Calculated properties

| Formula | Symmetry | System | Method | Remark | Result | expt. |
|---|---|---|---|---|---|---|
| Na5LiC6 | Imm2 | (010) surface, 18.2 Å film | DFT-PBEsol | - | CBM depth below vacuum 1.50 eV | - |
| tetragonal LuOs₂Si₂ | I4/mmm | (100)-oriented surface, thickness t = 8.2 Å | DFT-PBEsol | - | E_vac − E_F 4.68 eV | - |
| tetragonal hafnium(IV) oxide | P4₂/nmc | (100)-oriented surface, thickness t = 9.0 Å | HSE06@PBE | - | CBM depth below vacuum 1.46 eV | HfO2 (phase not stated): electron affinity = 2.7 eV |
| cubic Li₆VBr₈ | Fm3̄m | - | DFT-PBEsol | - | magnetic moment per atom 0.20 Bohr magnetons per atom | - |
| A15 trichromium silicide | - | Ga substitutional on Si (Ga_Si), on 1 of 8 sublattice sites | DFT-PBE | - | lattice constant a 4.520 Å; average distance from the dopant site to its 12 nearest neighbors 2.555 Å; per-atom volume change ΔV/V_0 0.653 % | - |
| B1 strontium monosulfide | - | (001)-oriented surface, thickness t = 14.9 Å | DFT-PBEsol | - | valence band maximum below the vacuum level 4.57 eV | - |
| In2GaTe3 | Immm | (100) surface, 6.5 Å film | DFT (LDA) | - | surface energy 0.53 J m-2 | - |
| CoNi2RuSi8 | P4/mmm | - | DFT-PBE | - | cell volume per atom 13.7 A^3/atom | - |
| orthorhombic strontium difluoride | Pnma | S substitutional on F (S_F) (3-fold site), on 1 of 16 sublattice sites | DFT-PBEsol | - | net spin magnetic moment per cell 1 Bohr magnetons; largest local spin magnetic moment μ_spin 0.481 Bohr magnetons | - |
| cubic Li₂CdPb | Fm3̄m | Au substitutional on Cd (Au_Cd), on 1 of 8 sublattice sites | DFT-PBEsol | - | lattice constant a 6.695 Å; average distance from the dopant site to its 8 nearest neighbors 2.795 Å; per-atom volume change ΔV/V_0 -1.298 % | - |
| cubic MgAg₂ | Fd3̄m | - | DFT-r2SCAN | - | density of electronic states g(E) within roughly 0.4 eV on either side of the Fermi level 0.386 states/eV per atom | - |
| rhombohedral HfZr₃CN₃ | R3m | neutral Zr vacancy defect (v_Zr) (site 2 of 3), supercell of 32 atoms | DFT-PBE | - | mean outward displacement of first-shell atoms from the defect site 0.093 Å; largest host-atom relaxation distance 0.114 Å | - |
| trigonal WMoS₃Te | P3m1 | Sb substitutional on W (Sb_W) (next to 3 S and 3 Te), on 1 of 6 sublattice sites | PBE+D3(BJ) | - | lattice constant a 3.240 Å; c-axis length 25.31 Å; average distance from the dopant site to its 6 nearest neighbors 2.806 Å; per-atom volume change ΔV/V_0 2.041 % | - |
| parkerite-type Rh₃Bi₂S₂ | - | - | vdW-DF | - | density of electronic states g(E) within roughly 0.4 eV on either side of the Fermi level 0.575 states/eV per atom | - |
| tetragonal zinc aluminum selenide | I4̄ | - | PBE0@PBE | - | calculated widest band gap in the vicinity of the Fermi level 3.857 eV; calculated HOMO-LUMO energy gap ΔE_HL 3.857 eV | band gap = 3.5 eV (single crystal, 298 K) |
| InAlAsSb | R3m | (11-20) surface, 8.7 Å film | DFT-PBE | - | surface energy 0.34 J m-2 | - |
| ilmenite TiFeO₃ | R3̄ | (0001)-oriented surface, thickness t = 9.2 Å | DFT-r2SCAN | - | magnetic moment per atom 0.80 Bohr magnetons per atom | - |
| cubic MgZn₃Te₄ | P4̄3m | - | DFT-PBE | - | lattice constant a 6.267 Å | - |
| Hf₃S₃Te₂Se | - | sheet | DFT-PBEsol | - | valence band maximum below the vacuum level 5.04 eV | - |
| rhombohedral MgZn₄S₅ | R3m | I substitutional on S (I_S) (site 1 of 5), 20% I substitution | DFT (LDA) | - | lattice constant a 3.824 Å; c-axis length 50.77 Å; average distance from the dopant site to its 4 nearest neighbors 2.829 Å; per-atom volume change ΔV/V_0 11.17 % | - |
| CsCl-type ruthenium monoaluminide | - | (110)-oriented surface, thickness t = 4.2 Å | DFT-PBEsol | doubtful: it includes the strain energy of another functional's geometry | surface energy 2.65 J m-2 | - |
| wurtzite indium monophosphide | P6₃mc | neutral In vacancy defect (v_In), supercell of 36 atoms | DFT-PBE | doubtful: the moment doesn't fit the electron count, so bands are partly filled on this k-mesh | net spin magnetic moment per cell 1.498 Bohr magnetons; largest local spin magnetic moment μ_spin 0.240 Bohr magnetons | - |
| rhombohedral Na₂ClBr | R3̄m | neutral Cl vacancy defect (v_Cl), 28-atom cell, μ_i = μ_i(pure element) | DFT-PBEsol | doubtful: it includes the strain energy of another functional's geometry | defect formation enthalpy ΔH_f 4.37 eV | - |
| monoclinic SnGe₂Te₃ | Cm | neutral Ge vacancy defect (v_Ge) (site 2 of 2), 24-atom cell, μ_i = μ_i(pure element) | PET-MAD-S 1.6 (machine-learned potential) | - | defect formation enthalpy ΔH_f -0.07 eV | - |